SiMe3(NHSiMe3) adsorbed on W(110), with half a layer of O in threefold hollows (2×1), non-dissociative adsorption, θ = 0.88 nm⁻²
functional: rev-vdW-DF2
remark: not checked against measurements
energy of adsorption, negative when adsorption is favorable: -0.71 eV

pyridine adsorbed on α-quartz SiO2(0001) with 9.7 geminal silanols per nm², non-dissociative adsorption, θ = 0.70 nm⁻²
functional: rev-vdW-DF2//r2SCAN+rVV10
remark: the same calculation in r2SCAN+rVV10 missed its lab check
energy of adsorption, negative when adsorption is favorable: -0.64 eV

tricarbonyl(2,3-dimethylbutadiene)ruthenium adsorbed on Ru(0001), with a full layer of H in fcc hollows, coverage 0.99 per nm², intact
functional: vdW-DF2
remark: not checked against measurements
energy of adsorption, negative when adsorption is favorable: -0.53 eV

F adatom on Mo(110) precovered with 11.6 C atoms per nm², 1.12 nm² surface supercell
functional: rev-vdW-DF2
remark: this method missed its lab check on clean surfaces; the surface itself rearranges; the layer rearranges into a lower form than its reference; the search may have missed a lower arrangement of the layer; may include a further rebuilding of the surface
E_ad (negative = bound): -5.56 eV
ΔE_ads relative to the clean surface (positive = weaker adsorption): -0.38 eV

SnEt4 adsorbed on hydroxylated α-Al2O3(0001), with 15.3 bridging OH per nm², non-dissociative adsorption, θ = 0.73 nm⁻²
functional: r2SCAN+rVV10
remark: not checked against measurements
energy of adsorption, negative when adsorption is favorable: -0.78 eV

SiF4 adsorbed on chlorinated monoclinic HfO2(-111), with 2.3 terminal Cl and 6.9 bridging Cl per nm², coverage 0.76 per nm², intact
functional: ωB97M-V//r2SCAN+rVV10
remark: not checked against measurements
energy of adsorption, negative when adsorption is favorable: -0.29 eV

SiCl4 on a distorted clean cubic TaN(100) surface, non-dissociative adsorption, θ = 0.65 nm⁻²
functional: r2SCAN+rVV10
remark: this method missed its lab check; partly dissociated, with a bond stretched by over 18%; the thin slab distorts; the surface is metastable, as it has a lower form; at best metastable, as a reacted form is lower in r2SCAN+rVV10
energy of adsorption, negative when adsorption is favorable: -2.99 eV

MeSH adsorbed on bare anatase TiO2(101), coverage 0.86 per nm², intact
functional: HSE06-D3//r2SCAN+rVV10
remark: not checked against measurements
energy of adsorption, negative when adsorption is favorable: -1.03 eV